Computed values

| Formula | Symmetry | Method | Result |
|---|---|---|---|
| O3-NiO$_{2}$ | - | r2SCAN+U+rVV10 | nearest-neighbour Ni–O distance 1.86 Å |
| UCuBa$_{2}$O$_{6}$ | I4/m | DFT-r2SCAN | nearest-neighbour Cu–O distance 1.98 Å; nearest-neighbour U–O distance 2.03 Å; nearest-neighbour Ba–O distance 2.88 Å |
| elpasolite FeNaK$_{2}$F$_{6}$ | - | r2SCAN+U | nearest-neighbour Fe–F distance 1.94 Å; nearest-neighbour Na–F distance 2.21 Å; nearest-neighbour K–F distance 2.94 Å |
| Ge$_{5}$Se$_{6}$ | C2/m | DFT-r2SCAN | nearest-neighbour Ge–Se distance 2.61 Å |
| Al$_{3}$Ca$_{3}$N$_{5}$ | P$\bar{1}$ | DFT-r2SCAN | nearest-neighbour Al–N distance 1.85 Å; nearest-neighbour Ca–N distance 2.32 Å |
| NaO$_{3}$ | Imm2 | DFT-r2SCAN | nearest-neighbour O–O distance 1.34 Å; nearest-neighbour Na–O distance 2.40 Å |
| NpAs | Fm$\bar{3}$m | DFT-r2SCAN | nearest-neighbour Np–As distance 2.97 Å |
| IrLa$_{4}$O$_{7}$ | C2/m | DFT-r2SCAN | nearest-neighbour Ir–O distance 1.97 Å; nearest-neighbour La–O distance 2.31 Å |
| HfNiF$_{6}$ | R$\bar{3}$ | r2SCAN+U | nearest-neighbour Hf–F distance 2.00 Å; nearest-neighbour Ni–F distance 2.00 Å |
| AgCu2PS4 | I-42m | DFT-r2SCAN | nearest-neighbour P–S distance 2.08 Å; nearest-neighbour Cu–S distance 2.30 Å; nearest-neighbour Ag–S distance 2.55 Å |
| PrLuO3 | Pnma | DFT-r2SCAN | nearest-neighbour Lu–O distance 2.19 Å; nearest-neighbour Pr–O distance 2.36 Å |
| MnCuAg$_{2}$O$_{4}$ | P2/m | r2SCAN+U | nearest-neighbour Mn–O distance 1.90 Å; nearest-neighbour Cu–O distance 1.98 Å; nearest-neighbour Ag–O distance 2.04 Å |
| V$_{2}$Ga$_{2}$O$_{7}$ | C2/c | r2SCAN+U | nearest-neighbour V–O distance 1.73 Å; nearest-neighbour Ga–O distance 1.83 Å |
| ZrSeS | P3m1 | r2SCAN+rVV10 | nearest-neighbour Zr–S distance 2.56 Å; nearest-neighbour Zr–Se distance 2.69 Å |
| Cu$_{2}$EuNaF$_{8}$ | I422 | DFT-r2SCAN | nearest-neighbour Cu–F distance 1.89 Å; nearest-neighbour Eu–F distance 2.33 Å; nearest-neighbour Na–F distance 2.40 Å |
| Ni$_{2}$LaB$_{2}$C | I4/mmm | DFT-r2SCAN | nearest-neighbour B–C distance 1.49 Å; nearest-neighbour Ni–B distance 2.12 Å; nearest-neighbour La–C distance 2.67 Å |